With r2SCAN+rVV10, we obtain for a surface Ir atom (bonded to 9 Ir, and to N of the adsorbate; 0.1 Å above the adsorbate-free surface's top heavy atom) beside intact adsorbed aniline on uncovered (111) face of iridium (θ = 0.98 nm⁻²) a minimum Ir–Ir bond length of 2.69 Å, a d<sub>max</sub>(Ir–Ir) of 2.77 Å and a substrate–adsorbate bond distance d(Ir–N) of 2.20 Å.